When a neutral Se vacancy (next to 3 Bi) in In2Bi2Se5 (P-3m1) (36-atom cell, from the pure elements) is calculated with HSE06+D3(BJ) (remark: doubtful: it includes the strain energy of another functional's geometry), the ΔE_f is 1.81 eV.
When orthorhombic Cs₄Mg₂Pb₂As₃P (Fmm2) is calculated with PET-MAD-S 1.6 (machine-learned potential), the Γ-point frequency of the computational cell's topmost phonon branch is 230.8 cm⁻¹ and the enthalpy of mixing ΔH_mix from the P4̄m2 end members Cs₂MgPbP₂ and Cs₂MgPbAs₂ is -0.782 meV/atom.
When monoclinic Ga₄C₃ (C2/m) is calculated with HLE16, the onset of the high-absorption region (α ≥ 10/μm) is 2.537 eV, the power reflection coefficient at 589 nm is 31.78 %, the index of refraction at 589 nm is 3.576, the extinction coefficient κ (λ = 589 nm) is 0.157, the index of refraction at 193 nm is 2.625 and the extinction coefficient κ (λ = 193 nm) is 2.170.
We ran HSE03 on an orthorhombic AlSiP₃(001) slab (Pnma) (12.1 Å film) and found that its ionisation energy is 5.36 eV.
We ran GW (G₀W₀@r2SCAN) on a monoclinic InAlPSb(010) slab (Cc) (4.2 Å film) and found that its calculated band-gap energy is 3.10 eV.
We ran r2SCAN on the (100) surface of Fe8Ir (I4/mmm) (8.5 Å film) and found that its electronic density of states near the Fermi level (within about 0.2 eV) is 0.724 states/eV per atom, its spin polarization near the Fermi level is -59.50 % and its maximum spin magnetic moment on a single atom is 3.263 μB.
We ran r2SCAN on a tetragonal Co₂NiAg(110) slab (P4mm) (3.7 Å film) and found that its work function is 4.58 eV.
When ZrNiGa (P-62m) is calculated with r2SCAN, the volume per atom is 15.5 Å³/atom.
When neutral antisite platinum on the zirconium sublattice in tetragonal ZrVPt₆ (P4/mmm) (32-atom cell) is calculated with PBEsol+DMFT, the max. long-lived d moment (PM state) is 1.487 μB and the largest equal-time local magnetic moment of any d shell is 2.267 μB.
We ran r2SCAN on monoclinic BeSnPSb (Cc) and found that its volume per atom is 23.7 Å³/atom.
When tetragonal strontium hafnate (P4/mbm) is calculated with PBEsol (remark: doubtful), the nearest-neighbor distance averaged over all atoms is 2.173 angstrom.
When the (100) surface of Pd4AgSn (C2/m) (4.2 Å film) is calculated with r2SCAN+D3(BJ), the work function is 4.54 eV.